r2SCAN predicts that Ta3SiC2 (20-21) (P63/mmc, No. 194) has a surface energy per unit area of 1.99 J m-2.
r2SCAN+rVV10 gives CsScSeS (10-14) (R3m, No. 160) a surface energy per unit area of 0.38 J m-2.
r2SCAN+rVV10 predicts that ordered Zn2Ga0.5Al2.5Se6 (2-21) (P1, No. 1) has a surface energy per unit area of 0.59 J m-2.
r2SCAN gives Cs2RbYH5F (112) (I4mm, No. 107) a surface energy per unit area of 0.26 J m-2.
r2SCAN predicts that Sc2Se3 (010) (Fddd, No. 70) has a surface energy per unit area of 0.47 J m-2.
r2SCAN predicts that the (111) surface of Pt5Zn3 (Cmmm) has a surface energy per unit area of 1.75 J m-2.
r2SCAN predicts that IrPt3Ge4 (10-3) (P21/m, No. 11) has a surface energy per unit area of 1.38 J m-2.
r2SCAN predicts that ordered Li3OI0.25Cl0.75 (310) (Im-3m, No. 229) has a surface energy per unit area of 0.54 J m-2.
r2SCAN gives the (100) surface of Sr2TiGeO6 (P4/mmm) a surface energy per unit area of 1.23 J m-2.
r2SCAN+U gives TlFeO3 (100) (Pnma, No. 62) a surface energy per unit area of 1.07 J m-2.
r2SCAN predicts that calcium ferrite-type SrSc2O4 (001) has a surface energy per unit area of 1.22 J m-2.
r2SCAN gives LaPd4Al (113) (P4/mmm, No. 123) a surface energy per unit area of 1.31 J m-2.
r2SCAN gives Ba3NiCu2 (041) (Cmcm, No. 63) (no spin) a surface energy per unit area of 0.31 J m-2.
r2SCAN+rVV10 predicts that the (0001) surface of SrCaN (P3m1) (another cut) has a surface energy per unit area of 0.53 J m-2.
r2SCAN predicts that the (01-18) surface of V4Mn2CoSi (R-3m) has a surface energy per unit area of 2.12 J m-2.
r2SCAN predicts that the (010) surface of SrBiO3 (P21/c) has a surface energy per unit area of 0.71 J m-2.
r2SCAN+rVV10 predicts that Y4Ag2Sb (111) (I-42d, No. 122) has a surface energy per unit area of 1.22 J m-2.
r2SCAN gives LiBe2GaSe4 (110) (I-4, No. 82) a surface energy per unit area of 0.73 J m-2.
r2SCAN predicts that the (211) surface of Ca3ZnC (Pm-3m) (remark: perhaps lowered by a distortion) has a surface energy per unit area of 0.52 J m-2.
r2SCAN predicts that MoHg7As7P6 (01-15) (R3, No. 146) (remark: perhaps lowered by a distortion) has a surface energy per unit area of 0.21 J m-2.
r2SCAN predicts that HgSi2O4 (101) (Imma, No. 74) has a surface energy per unit area of 1.31 J m-2.
r2SCAN+rVV10 gives the (100) surface of Ag8Hg3RhSn4Te8Se8 (C2) (remark: perhaps lowered by a distortion) a surface energy per unit area of 0.37 J m-2.
r2SCAN+rVV10 predicts that the (100) surface of TlPaO3 (Pm-3m) (remark: may be polar) has a surface energy per unit area of 1.46 J m-2.
r2SCAN predicts that Ti3WC4 (100) (Pm-3m, No. 221) has a surface energy per unit area of 1.61 J m-2.
r2SCAN gives Ag15Mg8InGe8Se32 (101) (P2, No. 3) a surface energy per unit area of 0.39 J m-2.
r2SCAN predicts that Be3B13N15 (10-11) (R3m, No. 160) (remark: may be polar) has a surface energy per unit area of 2.39 J m-2.
r2SCAN gives MgCoSi (001) (P4/nmm, No. 129) (no spin) a surface energy per unit area of 0.95 J m-2.
r2SCAN+U+rVV10 predicts that La5W2O12 (10-1) (C2/m, No. 12) has a surface energy per unit area of 1.29 J m-2.
r2SCAN predicts that NiCu6Ge (001) (P4/mmm, No. 123) (no spin) has a surface energy per unit area of 1.41 J m-2.
r2SCAN+rVV10 predicts that BN (11-20) (R3m, No. 160) has a surface energy per unit area of 3.07 J m-2.
r2SCAN predicts that Sc2TiC2 (01-13) (P-3m1, No. 164) has a surface energy per unit area of 1.35 J m-2.
r2SCAN predicts that Ca2TaN3 (100) (Cmc21, No. 36) has a surface energy per unit area of 0.91 J m-2.